Simulation summary

Task: estimate the SevenNet-0 (machine-learned potential) result for the delta′-dititanium nitride(001) surface (I41/amd, No. 141) (6.6-Å-thick slab).
Answer: surface energy per unit area 1.9 J/m^2

Task: estimate the DFT (LDA) result for rhombohedral ZnGe2SiTe2 (R3m, No. 160).
Answer: B0 44 GPa